Within LAK on r2SCAN geometries, an In atom (bonded to 5 O at 2.00 to 2.15 Å) in amorphous InGaZnO4 of low density (5.53 g/cm³) (defect-free, quenched sample 6) (remark: such values missed their lab check, which had only other elements; a learned potential made the glass) is found to have a ¹¹⁵In quadrupolar coupling constant C_Q of 170 MHz.

Within transition-state theory on rev-vdW-DF2//r2SCAN+rVV10, the etch step (*CH2)(*O)2SiF + HF(g) + H2O(g) → (*O)2SiF2 + *CH3 + H2O(g) (HF breaking the Si-C back bond, with H2O as the proton's relay; CH2 in place of one of the site's O neighbours) on silanol-terminated alpha-cristobalite SiO₂ (101) surface, 4.9 OH nm⁻², all single silanols (1.63 nm² cell) (remark: r2SCAN+rVV10 missed its lab check on barriers) is found to have a log10 of the kinetic constant in s⁻¹ for the adsorbed molecule passing over the barrier at 25 °C of -24.7, a log10 of the kinetic constant in s⁻¹ for the adsorbed molecule passing over the barrier at 250 °C of -9.2 and a log10 of the kinetic constant in s⁻¹ for the adsorbed molecule passing over the barrier at 600 °C of -0.9.